Calculated properties

Ag1 Nb1 Rb2 S4 (Fddd, orthorhombic) was studied in r2SCAN meta-GGA, where its shear modulus equals 5 GPa and its Young's modulus equals 14 GPa.
Within r2SCAN meta-GGA, F6 Lu1 Na3 (P-31c, trigonal) is found to have a volume of 13.8 Å³ per atom.